First-principles data

| compound | space group | case | theory | remark | magnetic moment [μB per atom] |
|---|---|---|---|---|---|
| Co5Pt6Cu | - | (010) film, about 11 Å thick ({110} on the underlying tetragonal axes), with Ni for the outermost Co | r2SCAN | doubtful: the cell isn't fully relaxed | 0.85 |
| EuPtGe3 (100) surface | I4mm | 8.9 Å film | r2SCAN | - | 1.36 |
| Mo6Cr7 (10-11) surface | R-3m | 4.1 Å film | r2SCAN | doubtful | 1.13 |
| CeScSi | I4/mmm | - | PBEsol | doubtful | 0.34 |
| LaFe2Si | - | (11-20) film, about 8 Å thick (on the ordered crystal's own axes), with Os for the outermost Fe | MS1 | - | 0.47 |
| AuCrTe2 | R-3m | - | PBEsol+SOC | - | 0.76 |
| VMnFeGa (110) surface | F-43m | 8.0 Å film | BEEF-vdW | doubtful | 0.82 |
| Ti3Mo | Fm-3m | - | r2SCAN | doubtful | 0.65 |
| SmNbO4 (samarium niobate) | C2/c | - | r2SCAN | - | 0.83 |
| Ru2Co5 | - | (0001) film, about 14 Å thick ({111} on the underlying cubic axes), with Ir for the outermost Ru | MS1 | - | 1.41 |
| Sc2FeC2 | C2/m | - | HSE06 | - | 0.43 |
| Y3Co2Ni (110) surface | P4/mmm | 9.4 Å film | r²SCAN+rVV10 | - | 0.21 |